First-principles data

With PBE, we obtain for zinc-blende SnSi (remark: doubtful: it includes the strain energy of another functional's geometry) an energy of mixing from Si and Sn in the Fd-3m structure of 144.0 meV/atom.

Calculations on SnSi3 (space group P-4m2) with GFN1-xTB (tight binding) yield an energy of mixing from Si and Sn in the Fd-3m structure of 77.98 meV/atom.

With MS2, we obtain for Sn5Si3 (space group P-43m) (remark: doubtful: it includes the strain energy of another functional's geometry) an energy of mixing from Si and Sn in the Fd-3m structure of 175.8 meV/atom.

Calculations on Sn3Si (space group P-4m2) with r2SCAN (remark: doubtful: it includes the strain energy of another functional's geometry) yield an energy of mixing from Si and Sn in the Fd-3m structure of 117.2 meV/atom.